First-principles data

nickel palladium telluride NiPdTe4 (#10)
functional: r²SCAN+rVV10
abs(C_Q) for Pd: 31.1 MHz
highest nuclear quadrupole resonance frequency of palladium: 9.18 MHz